zinc-blende AlAs (F-43m), In on Al's site, neutral
functional: HSE06
isotropic on-site force constant of In: 9.5 eV/Å²

cubic diindium trioxide, S6-symmetric In site
functional: HSE06
minimum principal value of the onsite force-constant tensor Φ<sub>ii</sub> of the indium atom: 10.6 eV/Å²
middle eigenvalue of the on-site force-constant matrix of In: 19.2 eV/Å²
maximum principal value of the onsite force-constant tensor Φ<sub>ii</sub> of the indium atom: 19.2 eV/Å²

aluminium antimonide (F-43m, cubic), In replacing Al (In<sub>Al</sub>), neutral
functional: r2SCAN
isotropic on-site force constant of In: 7.6 eV/Å²

zinc-blende gallium(III) antimonide (F-43m, cubic), In replacing Ga (In<sub>Ga</sub>), neutral
functional: HSE06
isotropic on-site force constant of In: 8.3 eV/Å²